DFT results

- Ge4SSe3, atomically thin sheet: hybrid DFT (HSE06) electron affinity (EA) 3.1 eV
- In2GaAl3P3As3 (space group Cm), (010) surface, 18.2 Å film: DFT (PBEsol) electron affinity (EA) 4.2 eV